Simulation summary

CsKSnCl6 (#216), (110)-oriented surface, 14.9 Å film by PBE+D3(BJ) => ionization energy 7.29 eV
2H-AlP, (10-10)-oriented surface, 10.1 Å film by vdW-DF-cx => ionization energy 5.78 eV
ordered PbSe0.6Te0.4 (#12), (100)-oriented surface, 12.9 Å film by HSE06 => ionization energy 5.04 eV
Ge, (111)-oriented surface, 10.0 Å film, hydrogen-capped by PBEsol => ionization energy 4.48 eV
RbGaF4 (#119), (100)-oriented surface, 11.1 Å film by LDA => ionization energy 8.74 eV
WSSe (R3m), sheet, 3 layers by r2SCAN+rVV10 (remark: doubtful) => ionization energy 4.01 eV
ordered Zr0.5Ti0.5O2 (#31), (100)-oriented surface, 7.8 Å film by PBE => ionization energy 7.33 eV
NbNO (#109), (110)-oriented surface, 5.6 Å film by PBEsol => ionization energy 6.43 eV
WTe2, W_Te (q = 0) defect in a sheet, 36-atom cell by HSE06 (remark: doubtful: the step to a band edge, which was taken from another method's bands, may not hold here) => ionization energy 4.24 eV
InSe (Pnnm), (001) surface, 10.3 Å film by PBEsol+D3(BJ) => ionization energy 5.36 eV
Cs2SnI6 (Fm-3m), (111) surface, 13.3 Å film by r2SCAN => ionization energy 5.87 eV [expt.: Cs2SnI6 (Fm-3m): ionisation energy 5.92 eV (approximate value, X-ray photoelectron spectroscopy)]
Si3H, two-dimensional structure, with Cl for the outermost H by HSE06 => ionization energy 6.16 eV
ordered PbTe0.75Se0.25, two-dimensional structure by PBE (remark: doubtful) => ionization energy 4.60 eV
NaBiS2 (Fdd2), (100) surface, 9.9 Å film by PBEsol => ionization energy 4.78 eV
YInAl2N4 (#160), (11-20)-oriented surface, 4.7 Å film by PBEsol => ionization energy 4.36 eV
Bi2SSeTe (R3m), sheet, 3 layers by PBE+D3(BJ) (remark: doubtful) => ionization energy 5.76 eV